Task: estimate the WC result for half-Heusler MgPtSb (F-43m).
Answer: density of states within about 0.2 eV of the Fermi level 0.415 states/eV per atom and mean Fermi velocity 8.009 10⁵ m/s